r2SCAN molecular dynamics gives the recoil ejection of AlF from the surface of surface obtained by adding 8.9 F atoms per nm² to bare Al(110) (outward normal recoil on the AlF moiety as a whole, bridging ligands shared with neighbours included, surface coordination 7 Al-Al/1 F-Al, Al 4.31 Å down from the highest atom, 0.90 nm² surface cell, 0 K, 6.032 eV, one trajectory) an upward displacement of the AlF after 206.67 fs of 3.50 Å, an upward displacement of the AlF after 321.09 fs of 4.00 Å, an upward displacement of the AlF after 422.43 fs of 4.51 Å, an upward displacement of the AlF after 474.73 fs of 5.02 Å, an upward displacement of the AlF after 517.23 fs of 5.51 Å and an upward displacement of the AlF after 559.73 fs of 6.04 Å.